[PBEsol on HSE06 geometries] bixbyite In2O3 in Ia-3, C on O's site next to Ti on In's site, charge +2, spin 1/2, on the In site with 6 O at a mean 2.19 Å, about C1 symmetry, nucleus: In with 5 O at 2.09 to 2.18 Å, 3.5 Å from the atom with the most spin: CQ(¹¹⁵In) = 300 MHz, spin density integrated over the atom's Voronoi cell = 0.005 electrons